HSE06 hybrid DFT predicts that defect complex of C_O and H near the interface of amorphous Al2O3 on amorphous InGaZnO4 (at a depth of 6.3 Å in amorphous InGaZnO4 from interface 2) (remark: one site in one model; one charge is only metastable; the passivant doesn't stay bonded at the defect; the defect moves or rebonds away from this site; includes a wider rearrangement of the stack; an unsure charge correction; its depth differs with its charge; this method missed its lab check) has a defect level (+7/+5) above E_V of a-InGaZnO4 of 4.58 eV.

r2SCAN meta-GGA gives N_O defect near the interface between amorphous SiO2 and the amorphous InGaZnO4 beneath it (z = 6.5 Å into a-InGaZnO4 (z = 0 at interface 1), bonding neighbors: 1 Ga, 1 In, 1 Zn) (remark: one site in one model; the glass itself may hold the carrier; includes a wider rearrangement of the stack; a lower state of another sort isn't counted; not converged with the cell's size; an unsure charge correction; the same calculation in HSE06 missed its lab check) a defect level (+5/+4) above E_V of a-InGaZnO4 of 1.05 eV.

HISS gives Ga_Hf defect near the interface between amorphous HfO2 and the amorphous InGaZnO4 beneath it (a-HfO2 side, 5.9 Å from interface 2, site with 7 O nearest neighbors) (remark: one site in one model; a metastable level in HSE06; involves a charge at which the stack's own anions bond to each other; the same calculation in HSE06 missed its lab check) a defect level (+1/0) above E_V of a-InGaZnO4 of 2.64 eV.